Experimentally, CuI (F-43m) has an electron affinity of 3 eV. HISS+SOC gives a two-dimensional crystal of β-CuI (P-3m1) (2 layers) an E_vac − E_CBM of 2.32 eV.
EAM (force field) predicts that Fe3Co2Ni3 (P4mm) (remark: without LO-TO splitting) has a top zone-centre optical mode of 309 cm⁻¹.